Calculated properties

* La2Pd3TiSn4 [C222], In substituting for Sn (site 2 of 3), 1 in 12: SevenNet-0 (machine-learned potential) ΔE_sub 0.18 eV
* tetragonal Ni5CuAl4(110) surface [#123], 8.1 Å thin film: DFT-HSE06 theoretical VBM–CBM gap 0.00 eV